DFT results

According to PET-OMat-S (machine-learned potential), the Pt-Co-Pd-Ni compound Pt4Co2PdNi [Amm2, No. 38] has a frequency of the lowest Γ-point optical mode (negative values denote imaginary frequencies) of 43.44 cm^-1.
According to SevenNet-l3i5 (machine-learned potential), BaLaFe4O7 (barium lanthanum iron oxide) [I-4, No. 82] has a frequency of the lowest Γ-point optical mode (negative values denote imaginary frequencies) of -75.27 cm^-1.
At the PET-MAD-S 1.6 (machine-learned potential) level, Sc4H11F [Cm, No. 8] shows a frequency of the lowest Γ-point optical mode (negative values denote imaginary frequencies) of 133.4 cm^-1.
According to GGA-PBEsol, MgZr3N4 (magnesium zirconium nitride) [Pm-3m, No. 221] has a frequency of the lowest Γ-point optical mode (negative values denote imaginary frequencies) of 189.3 cm^-1.
According to GGA-PBEsol, Hf5Co4Ge [P4/mmm] has a frequency of the lowest Γ-point optical mode (negative values denote imaginary frequencies) of 19.68 cm^-1.
According to PET-OMat-S (machine-learned potential), HfTi2Si3 (hafnium titanium silicide) [P-1, No. 2] has a frequency of the lowest Γ-point optical mode (negative values denote imaginary frequencies) of 114.0 cm^-1.
At the GGA-PBEsol level, the Pt-Ag-In compound Pt3AgIn2 [P4/mmm, No. 123] shows a frequency of the lowest Γ-point optical mode (negative values denote imaginary frequencies) of 49.84 cm^-1, a 193 nm refractive index of 1.809 and an extinction coefficient at 193 nm of 2.138.
At the GGA-PBEsol level, La2Mg2Sb2P [I4/mmm, No. 139] shows a frequency of the lowest Γ-point optical mode (negative values denote imaginary frequencies) of -48.44 cm^-1.
At the rVV10 level, C10HgMn2O10 [P-1, No. 2] (+3% (010) biaxial strain) shows a frequency of the lowest Γ-point optical mode (negative values denote imaginary frequencies) of 42.35 cm^-1.
According to GGA-PBEsol, Mg2HgSnSe4 [Pmm2] has a frequency of the lowest Γ-point optical mode (negative values denote imaginary frequencies) of 34.61 cm^-1.
At the GFN1-xTB (tight binding) level, Si5Ge4Sn [Imm2] shows a frequency of the lowest Γ-point optical mode (negative values denote imaginary frequencies) of 37.37 cm^-1.
At the LDA level, a two-dimensional crystal of Cd2SSe shows a frequency of the lowest Γ-point optical mode (negative values denote imaginary frequencies) of 53.61 cm^-1.
According to MACE-MPA-0 (machine-learned potential), the Pt-Co-In compound PtCo4In [P-6m2, No. 187] has a frequency of the lowest Γ-point optical mode (negative values denote imaginary frequencies) of -72.83 cm^-1.
At the MACE-MPA-0 (machine-learned potential) level, SnHg2Cu4GeTe8 [Amm2, No. 38] shows a frequency of the lowest Γ-point optical mode (negative values denote imaginary frequencies) of 28.96 cm^-1.
According to GGA-PBEsol, CoMn2TiO6 [R3] has a frequency of the lowest Γ-point optical mode (negative values denote imaginary frequencies) of 161.0 cm^-1.
According to PET-MAD-S 1.6 (machine-learned potential), the Th-Bi compound ThBi [P63/mmc, No. 194] has a frequency of the lowest Γ-point optical mode (negative values denote imaginary frequencies) of 77.72 cm^-1.
According to HSE06+D3(BJ), C16H6Cl2N4 [P21/c, No. 14] (at 2 GPa) has a frequency of the lowest Γ-point optical mode (negative values denote imaginary frequencies) of 23.66 cm^-1.
According to PET-OMat-S (machine-learned potential), the Y-Lu-Bi compound YLuBi2 [P4/mmm, No. 123] (using the YUBi2 cell parameters) has a frequency of the lowest Γ-point optical mode (negative values denote imaginary frequencies) of 38.36 cm^-1.
At the PET-OMat-S (machine-learned potential) level, Lu2Ni8ZnAu [P-4m2] shows a frequency of the lowest Γ-point optical mode (negative values denote imaginary frequencies) of 74.59 cm^-1.
According to GGA-PBEsol, RbZn2Br5 (rubidium zinc bromide) [C2, No. 5] has a frequency of the lowest Γ-point optical mode (negative values denote imaginary frequencies) of 11.83 cm^-1, a mean electronic dielectric constant ε∞ of 3.311 and an isotropically averaged refractive index n(λ → ∞) of 1.819.
At the HSE level, GaV4C2As [P-6m2, No. 187] shows a frequency of the lowest Γ-point optical mode (negative values denote imaginary frequencies) of 111.7 cm^-1.
According to PET-MAD-S 1.6 (machine-learned potential), In4GaP3As2 [Cm] has a frequency of the lowest Γ-point optical mode (negative values denote imaginary frequencies) of 51.98 cm^-1.
According to HSE06+D3(BJ), C2H2N6O4 [P21/c, No. 14] (at 4 GPa) has a frequency of the lowest Γ-point optical mode (negative values denote imaginary frequencies) of 49.26 cm^-1.
At the rVV10 level, C18H14N2O2Se2 [P21/c, No. 14] shows a frequency of the lowest Γ-point optical mode (negative values denote imaginary frequencies) of 25.94 cm^-1.
At the rev-vdW-DF2 level, monoclinic CBr4 [C2/c] shows a frequency of the lowest Γ-point optical mode (negative values denote imaginary frequencies) of 13.58 cm^-1.
At the PET-OMat-S (machine-learned potential) level, the Co-Ga-Sn compound Co2Ga2Sn [P-3m1, No. 164] shows a frequency of the lowest Γ-point optical mode (negative values denote imaginary frequencies) of 106.8 cm^-1.
According to MACE-MPA-0 (machine-learned potential), the Nb-Cu-Al compound NbCu3Al [Cmcm, No. 63] has a frequency of the lowest Γ-point optical mode (negative values denote imaginary frequencies) of 62.04 cm^-1.
At the PET-OMat-S (machine-learned potential) level, the Ru-Co-Cu-Al compound RuCoCu2Al6 [P3m1, No. 156] shows a frequency of the lowest Γ-point optical mode (negative values denote imaginary frequencies) of 95.05 cm^-1.
At the MACE-MPA-0 (machine-learned potential) level, Ni5Ge2Si3 [P2/m, No. 10] shows a frequency of the lowest Γ-point optical mode (negative values denote imaginary frequencies) of -49.93 cm^-1.
At the GGA-PBEsol level, BeCaO2 (beryllium calcium oxide) [I-42d, No. 122] shows a frequency of the lowest Γ-point optical mode (negative values denote imaginary frequencies) of 164.1 cm^-1.
At the r2SCAN+D3(BJ) level, C7H10O5 [P21, No. 4] (at 0.5 GPa) shows a frequency of the lowest Γ-point optical mode (negative values denote imaginary frequencies) of 53.74 cm^-1.
According to SevenNet-l3i5 (machine-learned potential), Mn3Fe2Ni [I4/mmm] has a frequency of the lowest Γ-point optical mode (negative values denote imaginary frequencies) of 54.73 cm^-1.